Simulation summary

crystal  system  method  remark  Arrhenius desorption activation energy of the intact molecule at 250 °C [eV]  log10 of the molecular desorption rate constant in s⁻¹ at 150 °C  log10 of the molecular desorption rate constant in s⁻¹ at 250 °C  log10 of the molecular desorption rate constant in s⁻¹ at 350 °C
OH-terminated amorphous SiO2 (4.1 OH nm⁻²)  bis(ethylcyclopentadienyl)ruthenium adsorbed on a full inhibitor layer of benzotriazole (bound by benzotriazole + OH* → C6H4N3* + H2O; 2.1 per nm²), less one molecule per cell,, cell footprint 1.45 nm²  transition-state theory on rev-vdW-DF2//r2SCAN+rVV10  not checked against measurements; a better pose may have been missed; one patch of a glass that a learned potential made; the reference layer relaxed to a lower form; the slab has a lower form; with estimated vibrations  0.69  10.0  11.6  12.7